Calculated properties

Calculations on thermal ALD of ZrAl3 on Al-terminated D023-ZrAl3(110) from ZrCpCl3, then AlCl3, then H2 (doses: 10 Pa for 2 s then 100 Pa for 10 s then 100 Pa for 10 s, with 5 s purges) with a mean-field microkinetic model on optB88-vdW//rev-vdW-DF2 (worse than guessing on published processes) (remark: this model missed its lab check; the model has no sink for the precursor's carbon, so any that stays limits growth; no growth of ZrAl3, with solid ZrC favoured; that may be false, as this functional puts deposition too far uphill; not yet steady) yield a net Al growth per cycle (100 °C) of -0.015 atoms/nm² and a net Zr growth per cycle (100 °C) of 0.00 atoms/nm².
With r2SCAN+rVV10, we obtain for a gain peak (mostly the symmetric Si-H stretch of SiH2 bonded to Cl and Si) in the infrared difference spectrum (after less before, reacting groups only, field normal to the surface, 20 cm-1 line width) of the step SiH2Cl2(g) → SiH2Cl* + Cl* (at an adatom and the nearest rest atom (bare Si and bare Si)) on clean Si(111) surface in its 2×2 reconstruction with adatoms (slab model with a cell area of 1.5 nm²) (remark: not checked against measurements; the product may have lower forms) an infrared intensity gained (per cell, as that of one line of the same height) of 6.5 km/mol.
Calculations on gaseous Ga(EtCp)Me2 (name: (ethylcyclopentadienyl)dimethylgallium) with binary-encounter-Bethe (BEB) theory on G0W0 levels//ωB97X-D3(BJ) (remark: not checked against measurements) yield a total electron-impact ionization cross section at 10 eV of 0.754 Å², a total electron-impact ionization cross section at 12 eV of 1.87 Å², a total electron-impact ionization cross section at 15 eV of 4.85 Å², a total electron-impact ionization cross section at 20 eV of 11.1 Å², a total electron-impact ionization cross section at 30 eV of 19.9 Å² and a total electron-impact ionization cross section at 50 eV of 26.8 Å².
Calculations on F_Te in CdTe (most stable geometry for each charge state) with HSE06 (remark: not checked against measurements) yield a change in formation energy at a hydrostatic volume change of -1.5% (charge +1, Fermi level at the valence band top) of 20 meV, a change in formation energy at a hydrostatic volume change of +1.5% (charge +1, Fermi level at the valence band top) of -28 meV, a change in formation energy at -2% biaxial strain in the (001) plane in the most favourable orientation (charge +1, Fermi level at the valence band top) of 14 meV, a change in formation energy at +2% biaxial strain in the (001) plane in the most favourable orientation (charge +1, Fermi level at the valence band top) of 29 meV, a change in formation energy at -1% strain under uniaxial stress along [110] in the most favourable orientation (charge +1, Fermi level at the valence band top) of 6 meV and a change in formation energy at +1% strain under uniaxial stress along [110] in the most favourable orientation (charge +1, Fermi level at the valence band top) of 2 meV.
With r2SCAN+rVV10, we obtain for the band of the Ir-H stretch of IrH bonded to 9 Ir (one mode per cell) at the reacting site after the step GeH4 → GeH3* + H* on clean (111) surface of iridium (slab model with a cell area of 1.0 nm²) (remark: not checked against measurements; the product may have lower forms) an infrared intensity (per cell, field normal to the surface) of 0.6 km/mol.
Calculations on single Re atom on suspended 1H-MoS2 monolayer with three S-column vacancies surrounding a single ring with rev-vdW-DF2 on r2SCAN+rVV10 geometries (remark: the same calculation in r2SCAN+rVV10 missed its lab check) yield an energy relative to the free atom (at the transition state for passing through) of -6.10 eV and an energy relative to an adatom on the pristine sheet (at the transition state for passing through) of -4.24 eV.
With PBEsol on HSE06 geometries, we obtain for the O_i-Nb_Zr associate in m-ZrO2 (charge -2, spin 1/2, about C1 symmetry, nucleus: O with 1 Nb at 2.04 Å, 3 Zr at 2.14 to 2.85 Å and 1 O at 2.32 Å, 2.04 Å from the atom with the most spin) an isotropic ¹⁷O hyperfine coupling a of 0.79 MHz, an axial ¹⁷O hyperfine coupling b (A∥ = a + 2b) of -4.06 MHz, a quadrupole coupling eQVzz/h of ¹⁷O of -1.82 MHz and a net spin on the atom (in its Voronoi cell) of 0.027 electrons.
Calculations on the ligand transfer F* + SiCl3(CH3) → Cl* + SiFCl2(CH3), which hands Cl to a top Sc atom (originally bonded to 5 F) on (100) ScF3 at the fivefold site (in-plane supercell area: 1.62 nm2) with HSE06-D3(BJ)//r2SCAN+rVV10 (remark: r2SCAN+rVV10 missed its lab check on barriers; a more strongly bound state lies off this path; the barrier may be largely the molecule's release from another site) yield an overall barrier (largest rise from any state to a later one, desorption included) of 0.53 eV.
With r2SCAN, we obtain for an O atom (bonded to 2 In and 1 Ga; 3.83 Å from the defect) at interstitial H (charge -1; as a hydroxyl; nearest metals Ga at 2.3 Å, Ga at 2.6 Å, In at 2.6 Å, Ga at 2.7 Å and In at 2.7 Å) in amorphous In-Ga mixed oxide with a molar In-to-Ga ratio of 1:1 (remark: such values missed their lab check; a learned potential made the glass; metals trap two of the electrons, and in HSE06 such forms are almost never as stable as charge +1; includes a lasting rearrangement of the glass) a quadrupole coupling C_Q of ¹⁷O of 5.23 MHz and a field-gradient asymmetry η of 0.45.
Calculations on a free-standing 0.47 nm thick (110) film of TaN in Fm-3m (3 atomic layers) with r2SCAN (remark: magnetic here, unlike the bulk, perhaps spuriously) yield a relaxed interlayer spacing (layers 1 and 2 from the top) of 1.464 Å and a relaxed interlayer spacing (layers 2 and 3 from the top) of 1.464 Å.
Calculations on P42/nmc ZrO2 with 12.5% of the cations replaced by Al and compensating V_O on 3.12% of O sites, in a layered dopant ordering that fills neighbouring cation planes one after another perpendicular to the polar phase's a axis (no external stress, supercell composition Zr28Al4O62) with HSE06 on r2SCAN+rVV10 geometries (remark: not checked against measurements; the polar phase is strongly distorted) yield a highest filled level relative to the polar Pca21 phase's (aligned at the anions) of -0.10 eV and a lowest empty level relative to the polar Pca21 phase's (aligned at the anions) of 0.04 eV.
With PBEsol ΔSCF on r2SCAN+rVV10 geometries, we obtain for a C atom (in C4H11HfO2; bonded to 3 H and C; one of 2 alike) of the adsorbed product of the step O-Hf(OEt)3* → O-HfH(OEt)2* + MeCH=O (earlier: Hf(OEt)4 monomer binds at O-H and loses OEt as EtOH) on (101) surface of α-cristobalite SiO2 with a single-silanol density of 4.9 nm⁻² (adsorption density 0.61 nm⁻²) (remark: not checked against measurements; the product may have lower forms) a core-level C 1s binding-energy shift (relative to C bonded to 3 H and C in gaseous Hf(OEt)4) of -0.07 eV.